Computed values

compound, system, theory, remark, equibiaxial strain in the CuGaP2Se6 layer [%], equibiaxial strain in the PtS2 layer [%]
PtS2 monolayer on a polar single-layer CuGaP2Se6 substrate, "√3×√3 on 1×1 cells, rotated by 30°, the polar layer strained to fit", r²SCAN+rVV10, not checked against measurements, -3.29, 0.00